Calculations on rhombohedral TiCaBr6 [R-3, no. 148] with LDA yield a formation energy from the elements of -1.77 eV per atom.
With HSE06, we obtain for tetragonal PdIrScB2 [I-4m2, no. 119] a formation energy from the elements of -0.67 eV per atom.
With GGA-PBEsol, we obtain for trigonal NiCo2Nb3Si3 [P3m1, no. 156] a formation energy from the elements of -0.34 eV per atom.
Calculations on LaPt4CuGa2 [C2/m] with r²SCAN yield a formation energy from the elements of -0.79 eV per atom.
Calculations on orthorhombic MgSi2O5 [Cmcm, no. 63] with MACE-MPA-0 (machine-learned potential) yield a formation energy from the elements of -2.73 eV per atom.
Calculations on Pd4NiAuSn2 [Pmmm] with HSE06 yield a formation energy from the elements of -0.48 eV per atom.
Calculations on monoclinic PbSnAu4K4 [C2, no. 5] with AM05 (remark: doubtful: it includes the strain energy of another functional's geometry) yield a formation energy from the elements of -0.19 eV per atom.
Calculations on Ca3Ni7SiGe [R-3m] (R-3m order with 0% unlike pairs) with r2SCAN+rVV10 yield a formation energy from the elements of -0.33 eV per atom.